Compound, Space group, Case, Theory, Remark, Result
O vacancy with 2 N in place of 2 O beside it near the interface of amorphous Al2O3 on bixbyite In2O3(001), -, "0.1 Å deep in a-Al2O3, measured from interface 1", r2SCAN meta-GGA, one site in one model; includes a wider rearrangement of the stack; the same calculation in HSE06 missed its lab check, transition level above valence band of bixbyite In2O3 (+2/0) 0.94 eV
Ir, "Fm-3m, #225", "[010] step on the (100) surface, one atomic layer in height, derived from (301) without reconstruction, steps separated by terraces of width 5.8 Å", GGA-PBEsol, the same calculation in r2SCAN+rVV10 missed its lab check, step formation energy per period 562 meV; step formation energy per length 146.4 meV/Å
ferroelectric Pca2_1 Hf0.5Zr0.5O2(001) film sandwiched between Mo(110) electrodes under short-circuit conditions, -, "thickness: 8 cation planes, alloy: ordered, electrodes: bcc Mo strained to the film, model: abrupt, single-domain, P reference: cubic fluorite, top interface: 100% La on the outermost cation sites and 1/2 O removed per site, P direction: top to bottom", LDA on r²SCAN+rVV10 geometries, not checked against measurements, out-of-plane electric field in the film (negative if it opposes the polarization) -4.2 MV/cm
clean Si(111)-2×2 with adatoms, -, "band of the rock of CH3 bonded to Si (mixed with the wag of SiH2 bonded to C and Si; 2 modes per cell) at the reacting site after the step SiH3CH3(g) → SiH2CH3* + H* (at an adatom and the nearest rest atom (bare Si and bare Si)), cell area 1.5 nm²", r²SCAN+rVV10, the product may have lower forms, harmonic wavenumber of the band's lowest mode 866 cm-1; harmonic wavenumber of the band's highest mode 884 cm-1; harmonic wavenumber (as seen by a field normal to the surface) 866 cm-1; harmonic wavenumber (as seen by a field parallel to the surface) 884 cm-1